Calculated properties

r²SCAN gives orthorhombic IrUSi (Pnma, No. 62) a maximum on-site magnetic moment of 1.89 Bohr magnetons, a magnetization of 0.00 T, a Fermi-level spin polarization magnitude of 0.00 % and an E(lowest non-FM order) − E(FM) of -58 meV per magnetic atom.
r²SCAN+rVV10 predicts that hexagonal Bi₃In₃Tb₁₀ (P6̄2m, No. 189) (remark: 4f moments left out; the magnetic order is undecided) has a maximum on-site magnetic moment of 0.08 Bohr magnetons, a magnetization of 0.02 T, a Fermi-level spin polarization magnitude of 18 % and an E(lowest non-FM order) − E(FM) of 1 meV per magnetic atom.
In experiments on MnNaSb (P4/nmm), the ordered moment is 4.08 μB (PbFCl type, for Mn, extrapolated to 0 K). r²SCAN predicts that tetragonal MnNaSb (P4/nmm, No. 129) has a maximum on-site magnetic moment of 4.16 Bohr magnetons, a magnetization of 0.00 T and an E(lowest non-FM order) − E(FM) of -328 meV per magnetic atom.
r²SCAN predicts that trigonal AgPtBa₆ (P3̄1c, No. 163) has a maximum on-site magnetic moment of 0.03 Bohr magnetons, a magnetization of 0.01 T and a Fermi-level spin polarization magnitude of 2 %.
r²SCAN predicts that monoclinic Sn₂MnLi₄Se₇ (Cc, No. 9) has a maximum on-site magnetic moment of 4.31 Bohr magnetons, a magnetization of 0.00 T and an E(lowest non-FM order) − E(FM) of -2 meV per magnetic atom.
r²SCAN gives hexagonal AlNiMn (P6₃/mmc, No. 194) (remark: the magnetic order is undecided) a maximum on-site magnetic moment of 3.68 Bohr magnetons, a magnetization of 1.18 T, a Fermi-level spin polarization magnitude of 4 % and an E(lowest non-FM order) − E(FM) of 1 meV per magnetic atom.
HSE predicts that orthorhombic RuCuO₄ (Cmmm, No. 65) has a maximum on-site magnetic moment of 0.73 Bohr magnetons, a magnetization of 0.00 T and an E(lowest non-FM order) − E(FM) of -11 meV per magnetic atom.
r²SCAN gives Fe5IrSi2 (P-4m2) a maximum on-site magnetic moment of 2.82 Bohr magnetons, a magnetization of 1.46 T and an E(lowest non-FM order) − E(FM) of 53 meV per magnetic atom.